formula & symmetry & system & method & remark & result \\
\hline
NaIn intermetallic & Fd-3m, cubic & - & LDA & - & density of electronic states g(E) within roughly 0.2 eV on either side of the Fermi level 0.210 states/eV per atom; mean Fermi velocity ⟨vF⟩ 7.398 10⁵ m/s \\
SrAl2Si2 (strontium aluminum silicide) & P-3m1, trigonal & - & PBEsol & - & density of electronic states g(E) within roughly 0.2 eV on either side of the Fermi level 0.151 states/eV per atom; unscreened plasma energy averaged over polarisation directions 2.099 eV; intraband plasma energy for polarisation parallel to the c axis 1.409 eV; mean ρ0 × λ over crystal directions 57.59 10⁻¹⁶ Ω m²; bulk resistivity × MFP, basal plane 47.51 10⁻¹⁶ Ω m²; ρ × λ parallel to the c axis 100.0 10⁻¹⁶ Ω m² \\
Ba2CdGeO5 & Pmm2, orthorhombic & - & PBEsol & - & density of electronic states g(E) within roughly 0.2 eV on either side of the Fermi level 0.151 states/eV per atom \\
TaIrSi2 (tantalum iridium silicide) & Pmn2_1, orthorhombic & - & LDA & - & density of electronic states g(E) within roughly 0.2 eV on either side of the Fermi level 0.408 states/eV per atom \\
ZrSnSe4 (zirconium tin selenide) & P-4m2, tetragonal & - & LAK & - & density of electronic states g(E) within roughly 0.2 eV on either side of the Fermi level 0.129 states/eV per atom \\
La2FeAlO6 (lanthanum iron aluminum oxide) & Fm-3m, cubic & under 6 GPa & PBEsol & doubtful: the cells may be in different spin or electronic states, so their differences needn't come from the stated change & density of electronic states g(E) within roughly 0.2 eV on either side of the Fermi level 0.689 states/eV per atom; spin polarization ratio near the Fermi energy -19.46 %; max. atomic spin moment ms 2.749 Bohr magnetons \\
ZrHfCN & Cm, monoclinic & - & PW91 & - & density of electronic states g(E) within roughly 0.2 eV on either side of the Fermi level 0.240 states/eV per atom \\
B2 CoAl & Pm-3m & - & PBEsol & - & density of electronic states g(E) within roughly 0.2 eV on either side of the Fermi level 0.420 states/eV per atom; mean Fermi velocity ⟨vF⟩ 3.201 10⁵ m/s \\